ZrNb2C2 (space group Immm) by r²SCAN+SOC => calculated Eg 0.00 eV